DFT results

Within r²SCAN+U, CdVO3 (cadmium vanadium oxide) (space group P-1) is found to have a bulk modulus of 154 GPa. Within DFT (r2SCAN), Zr7MnCo12ZnInSn6 (space group F-43m) is found to have a density of 8.35 g/cm³, an energy above competing phases of 70 meV/atom, a cohesive energy of 4.72 eV/atom and a states at Fermi level of 0.27 per eV per atom. Within DFT (r2SCAN), Li2MgHfNb2W3O18 (space group P3) is found to have a static dielectric constant of 33.0. Within hybrid DFT (HSE06), AlMoF6 (space group R-3) (temperature: 300) is found to have a share of the heat-carrying phonons' scattering that is by four-phonon collisions at 300 K by the Boltzmann equation in HSE06 of 12.2 % and a free path beyond which half of the heat is carried at 300 K by the Boltzmann equation in HSE06 of 15.8 nm. The (0001) surface of Sc6WO12 (space group R-3) was studied in DFT (r2SCAN), where its surface energy equals 1.17 J/m2. Within r²SCANh, tetragonal zircon BiVO4 (space group I41/amd) is found to have a calculated least direct gap of 3.60 eV, a calculated band gap with spin-orbit coupling of 3.37 eV, a density of 6.31 g/cm³ and an energy above competing phases of -61 meV/atom. Experimentally, it has a density of 6.25 g/cm³ (dreyerite, X-ray). Within DFT (r2SCAN), LiMgSc6Zr4N12 (space group Fmm2) is found to have a bulk modulus of 211 GPa. Cu2SiSe3 (space group Cc) was studied in DFT (r2SCAN), where its bulk modulus equals 72 GPa.